{"compound": "Ca2La4Pd3Pt3", "space_group": "I4/mmm", "method": "r2SCAN+SOC", "remark": "doubtful: it includes the strain energy of another functional's geometry", "mixing energy relative to CaLa2Pd3 and CaLa2Pt3 in the P4/mmm structure [meV/atom]": -13.90}